Simulation summary

crystal  symmetry  theory  result
tetragonal Au2 Y1  I4/mmm  r²SCAN  plasma energy ħω_p 4.9 eV; Fermi-surface rms of the electron group velocity 0.75 ×10⁶ m/s; N_↑(EF) + N_↓(EF) 0.34 per eV per atom; EPC constant λ 0.22; transport electron-phonon coupling constant 0.23; median phonon energy weighted by α_tr²F(ω)/ω 8.5 meV
hexagonal Pt1 Sb1 Sr1  P-6m2  PBEsol+SOC  plasma energy ħω_p along a 5.3 eV; c-axis plasma frequency 3.0 eV